compound, space group, theory, remark, formation energy per atom [eV/atom]
tetragonal Ir5CuAl4, "P4/mmm, no. 123", HSE, doubtful: it includes the strain energy of another functional's geometry, -0.9